- InLaNi2 (P6_3/mmc), strontium dopant on a lanthanum site, 1 out of 8: HSE06 (remark: doubtful: it includes the strain energy of another functional's geometry) substitution energy 0.92 eV